Zr2Pt2GaSb [I-42d, tetragonal], missing zirconium atom by r²SCAN with HSE06 band edges -> ε(2-/3-) − E_v 0.78 eV, E_c − ε(2-/3-) 0.62 eV, ε(3-/4-) − E_v 0.95 eV, E_c − ε(3-/4-) 0.45 eV
chalcopyrite CdSiAs2, cadmium-on-arsenic antisite defect by r²SCAN with HSE06 band edges -> 300 K emission peak width (FWHM) for capture of a VBM hole by the 0 charge state 0.25 eV
Sb2SeS2 [R-3m], (0001) surface, ending in S over Sb, from the bulk band edges by HSE06 hybrid DFT -> ionisation energy 5.94 eV
triclinic Sr2V2O7, (100) facet, top layer 2 O, then O by r2SCAN meta-GGA -> position of filled surface states above the valence band edge 0.68 eV, direction-averaged surface stress (tensile positive) 0.5 N/m
CoSeO3·H2O [P21/c, monoclinic] by r²SCAN+U+rVV10 -> calculated band gap energy E_g of the free-standing monolayer 3.57 eV, calculated minimum direct band gap of the monolayer 3.59 eV
Ca4NiO6 [R-3c], (11-20) surface, ending in 2 Ca over 2 O, from the bulk band edges by HSE06 hybrid DFT -> CBM depth below vacuum 2.10 eV
rutile (TiO2), complex formed by a missing oxygen atom and substitutional magnesium on the titanium site by HSE06 hybrid DFT (remark: sensitive to the host's soft mode) -> ε(0/-) − E_v 3.14 eV, E_c − ε(0/-) 0.24 eV
polar orthorhombic HfO2 [Pca21, orthorhombic], migration of the arsenic interstitial, singly negative by HSE06 hybrid DFT -> E_mig along [1 0 0] 0.61 eV
Cu2HgSiTe3S [Cm], N on S's site by r²SCAN+rVV10 with HSE06 band edges -> ε(0/-) − E_v 0.02 eV, E_c − ε(0/-) 0.77 eV
Fe3Co [Immm, orthorhombic], (101) facet, top layer Co, then Fe by r2SCAN meta-GGA -> work function φ 4.06 eV
SrHfO3 [Pnma], neutral Sr vacancy, Sr-rich by r2SCAN meta-GGA -> ΔE_f without atomic relaxation 10.74 eV, change in net magnetic moment 2 μ_B
C [Fd-3m], N on C's site by HSE06 hybrid DFT -> net spin magnetic moment m_s at defect charge +1 0 μ_B, net spin magnetic moment m_s at defect charge 0 1 μ_B, net spin magnetic moment m_s at defect charge -1 0 μ_B